- amorphous InGaZnO4, O atom (neighbours Zn at 1.89 Å (which has 4 O), In at 2.22 Å (6 O), In at 2.23 Å (6 O), In at 2.27 Å (6 O)), defect-free, quenched sample 8, 1 eV broadening, energy scale calibrated to ZnO's measured peak: r2SCAN with half a core hole (remark: such values missed their lab check; a learned potential made the glass) onset of the O K-edge absorption (where the cross-section reaches 0.25 Mb) 531.94 eV, centroid of the O K-edge absorption (over 528 to 548 eV) 538.28 eV, peak energy of the O K-edge absorption (1st of 4 peaks) 534.2 eV, peak energy of the O K-edge absorption (2nd of 4 peaks) 537.9 eV, peak energy of the O K-edge absorption (3rd of 4 peaks) 540.8 eV, peak energy of the O K-edge absorption (4th of 4 peaks) 545.3 eV